First-principles data

compound	theory	remark	result
Al3Sc(111) on ZrC(110) (rock salt structure)	r²SCAN+rVV10	-	spacing 2.03 Å
amorphous SiO2/largely crystalline HfO2 with a layer of Po-Ra oxide containing 75% Po and 25% Ra	r2SCAN	a learned potential made the glass	added thickness 3.337 Å
monolayer ZrS3 on TaN(110)	r²SCAN+rVV10 with HSE06 band edges	the sheet didn't stay whole; this method failed a lab check: a barrier's change between two contacts, against spectra	electron barrier -0.426 eV; hole barrier 2.45 eV
Nb5Si3 in contact with Si(100), with Zn segregation	r2SCAN	-	interface energy 1.48 J/m²
TiC(100) (Fm-3m)/Te(10-10) (P3_121) junction	r²SCAN+rVV10	-	shortest distance across 2.56 Å; interface dipole -0.14 eV
crystalline Zr on amorphous Al2O3 with 7 O/nm² between them	r²SCAN with HSE06 band edges	a learned potential made the glass; doubtful	hole barrier 4.758 eV
Cu(111) on ZrO2(110) (polar orthorhombic hafnia structure)	r²SCAN+rVV10	-	spacing 2.09 Å
In in contact with InAlP2(001)	r²SCAN with HSE06 band edges	this method failed a lab check: a barrier's change between two contacts on one III–V crystal; this method failed a lab check: a barrier's change between two nitrides or other such compounds on Si or Ge	electron barrier 1.23 eV; hole barrier 1.00 eV
P4/mmm CoPt(101) on R-3 CrBr3(0001)	r²SCAN+rVV10	this method failed a lab check: work of separation	work of separation 0.62 J/m²
TiH2 in contact with AlGaAs2(001)	r2SCAN	-	interface energy 0.92 J/m²
LuTi on amorphous Al2O3	r²SCAN with HSE06 band edges	a learned potential made the glass; doubtful	hole barrier 5.064 eV
TiAl in contact with Ga2AsSb(001)	r2SCAN	-	interface energy 0.33 J/m²